DFT results

We ran GGA-PBEsol on orthorhombic Hg1 Pb3 S4 in Amm2 and found that its formation energy is -0.4 eV per atom. We ran r²SCAN on Mg3Al4Si3N10 in P1 and found that its formation energy is -1.4 eV per atom. When orthorhombic lanthanum gallate in Pnma is calculated with GGA-PBE, the density is 6.97 g/cm³, the energy above competing phases is 33 meV/atom and the cohesive energy is 5.89 eV/atom. In the lab, it shows a density of 7.208 g/cm³ (perovskite, from unit-cell volume). We ran HSEsol on triclinic Mg3 S7 Si2 in P1 and found that its volume is 22 Å³ per atom. We ran r²SCAN on rhombohedral Fe1 O2 Tl1 in R3̄c and found that its density is 7.60 g/cm³ and its cohesive energy is 4.46 eV/atom. When Cs2CuInCl6 in P-6m2 is calculated with r2SCAN+rVV10, the net magnetic moment is 0.0 μB per atom. We ran r²SCAN on Lu2B3C5 in Amm2 and found that its computed band gap is 0.0 eV. We ran r2SCAN+U on monoclinic Mg1 Ni1 O7 P2 in C2 and found that its computed band gap is 4.4 eV. We ran GGA-PBE on orthorhombic tantalum diselenide in Pnma and found that its formation energy is -0.4 eV per atom. When Ca5Ni2O8 in Immm is calculated with r²SCAN, the density is 3.83 g/cm³, the energy above competing phases is 96 meV/atom and the cohesive energy is 5.27 eV/atom. When MgCu2-type SrAl2 in Fd-3m is calculated with r²SCAN, the computed band gap is 0.0 eV. When AcFeO3 in Imma is calculated with HSE, the volume is 13 Å³ per atom.